## NiO (nickel oxide) (R-3m, no. 166), uniaxial [1-100] strain of -3%
r²SCAN results
net magnetization: 0.00 μB/atom

## Zr4TiAg (P4/mmm)
optB88-vdW results
volume per atom: 21.0 Å^3/atom

## Y$_{3}$CuSi$_{2}$Al$_{3}$ (P-62m, no. 189)
r²SCAN results
ab-plane electron-phonon resistivity at 300 K: 31.92 uOhm cm
ρ$_{ph}$(300 K) along c: 49.75 uOhm cm
dimensionless electron–phonon coupling λ$_{el}$-ph: 0.412
electronic mean free path at T = 300 K: 6.245 nm

## LaPtGe$_{2}$Al (I4mm, no. 107)
HSE results
density of states within about 0.2 eV of the Fermi energy: 0.295 states/eV per atom

## Al$_{4}$Zn$_{3}$Ca (P4/mmm, no. 123)
r2SCAN+SOC results
volume per atom: 18.4 Å^3/atom

## Ti$_{2}$HfGeO$_{8}$ (Imm2, no. 44)
DD-r2SCANH results
computed direct band gap: 3.642 eV

## D019 Fe3Sn (P63/mmc), -1.2% biaxial strain in the (0001) plane
r²SCAN results
out-of-plane strain ε$_{⊥}$ for the (0001) orientation: 0.667 %

## L10 PtNi
PBEsol+DMFT results
largest paramagnetic-state d-shell local moment at long times: 0.331 μB
max. instantaneous d moment: 1.068 μB
quasiparticle mass renormalisation: 1.635

## Be$_{2}$MgSeS$_{2}$ (Cc, no. 9), uniaxial [001] strain of -1.2%
HSE results
computed direct band gap: 3.925 eV
strain-induced change in total energy: 0.836 meV atom⁻¹
uniaxial stress σ (positive in tension): -1.254 GPa

## ordered W$_{0.5}$Mo$_{0.5}$S$_{1.75}$Se$_{0.25}$ (P3m1, no. 156), -1.5% biaxial strain parallel to (0001)
r2SCAN+D3(BJ) results
lowest ω$_{opt}$(Γ) (< 0 if imaginary): 18.55 cm-1

## Mo3TeS8 (R-3m)
r2SCAN+rVV10 results
density of states within about 0.4 eV of the Fermi energy: 0.462 states/eV per atom
degree of spin polarisation around E$_{F}$: 24.36 %
largest normal-mode wavenumber at the simulation cell's Brillouin-zone center: 352.8 cm-1
largest local spin magnetic moment μ$_{spin}$: 1.050 μB

## InHOSe (P2$_{1}$/m, no. 11)
HSE results
computed band gap E$_{g}$: 1.77 eV

## BaCF (C2/m, no. 12), +2.4% biaxial strain parallel to (001)
GGA-PBEsol results
computed band gap E$_{g}$: 3.18 eV

## Al$_{5}$Ni$_{4}$Ru (P4/mmm, no. 123)
GGA-PBEsol results
formation energy: -0.67 eV per atom

## SnScTe (P4/nmm, no. 129), +0.5% biaxial strain parallel to (001)
HSE results
density of states within about 0.2 eV of the Fermi energy: 0.349 states/eV per atom
strain-induced change in total energy: 0.613 meV atom⁻¹
⟨σ$_{∥}$⟩ (tension positive): 0.831 GPa

## Ni$_{3}$Mo (P6$_{3}$/mmc, no. 194)
DFT-LDA results
density of states within about 0.2 eV of the Fermi energy: 1.045 states/eV per atom